{"formula": "Fr2PdPtO4", "sg": "Amm2", "xc": "hybrid DFT (HSE06)", "volume [Å³ per atom]": 26.0}